Simulation summary

crystal; symmetry; case; functional; remark; result
bare Mo(110); -; ordered monolayer of the thiol C7H8S (R-SH → RS* + ½ H2, R = benzyl), 4.77 molecules per nm², 2 per cell; optB88-vdW on rev-vdW-DF2 geometries; not checked against measurements; ΔE_rxn per molecule (vs uncoated surface + gas, negative if favourable) -2.87 eV
clean (100) facet of MgO; -; ordered monolayer of the sulfonic acid C8H18O3S (R-SO3H → RSO3* + H*, R = octyl, H* on a surface anion); optB88-vdW on rev-vdW-DF2 geometries; "not checked against measurements; a small difference, which magnifies errors"; "differential reaction energy per molecule from 3.25 to 3.79 molecules/nm² (negative = favorable) -0.9 eV; differential reaction energy per molecule from 3.79 to 4.55 molecules/nm² (negative = favorable) -4.3 eV"
H-terminated Si(110) except at the reaction site; -; reaction Si3H8(g) → Si2H5* + SiH3* (dissociative adsorption) at two top atoms that face each other across a trough (bare Si and bare Si), 1.25 nm² cell; r2SCAN+rVV10; -; "ΔZPE‡ (transition state minus adsorbed state) -0.03 eV; ZPE correction to the transition state energy, referenced to the separated reactants -0.03 eV; change in the pre-reaction adsorption energy on including ZPE 0.00 eV; change in the product's energy relative to the separated reactants on including ZPE 0.05 eV"
monoclinic zirconia; P21/c, no. 14; Ge–vacancy defect pair (Ge_Zr–V_O), charge +1, spin 1/2, on the O site with 3 Zr at a mean 2.09 Å, about C1 symmetry, nucleus: O with 1 Ge at 1.96 Å and 2 Zr at 2.09 to 2.11 Å, 1.96 Å from the atom with the most spin; r2SCAN on HSE06 geometries; "this charge is never the stable one; in a test radical the isotropic part was over 25% off the all-electron value"; "a_iso(¹⁷O) -61.3 MHz; electron–nuclear dipolar coupling constant T for ¹⁷O (A∥ = A_iso + 2T) -17.6 MHz"
rutile GeO2; P42/mnm; Rh on Ge's site; HSE06 hybrid DFT; "less sure for a partly filled d or f shell; the host's gap may be too narrow"; "donor level (+/0) above Ev 0.67 eV; donor level (+/0) below Ec 3.10 eV; acceptor level (0/-) above Ev 1.92 eV; acceptor level (0/-) below Ec 1.85 eV"
bilayer of PtSSe (S-Pt-Se from the bottom) on GaS sliding from AbbA BaC to AbbA CbA stacking; -; sites lettered from the bottom, anions in capitals, strained to a common lattice; DFT-LDA; not checked against measurements; peak interlayer shear stress (out of AbbA CbA stacking) 744 MPa
oxidative attack of aqueous H2O2, accompanied by the F⁻ ion, on the Ge–Si bond of the SiGe model cluster GeH(OH)2-SiH3; -; 3 further explicit waters, etchant at 1 mol/L, its parts already together, multistep oxidation; LC-ωPBE-D3(BJ)/SMD//B3LYP-D4; "this method missed its lab check; ωB97M-V's barriers for Ge and SiGe are far above those from measured etch rates"; "Gibbs free energy barrier at 25 °C (largest rise from the reactants or any preceding minimum) 97.1 kJ mol⁻¹; per-bond log10 TST rate (rate in s⁻¹) for 1 M preassociated etchant at T = 25 °C -4.2"
bare anatase TiO2(101); -; ordered monolayer of the carboxylic acid C9H18O2 (R-COOH → RCOO* + H*, R = octyl, H* on a surface anion); BEEF-vdW on rev-vdW-DF2 geometries; "not checked against measurements; a small difference, which magnifies errors"; differential reaction energy per molecule from 3.45 to 5.17 molecules/nm² (negative = favorable) -0.8 eV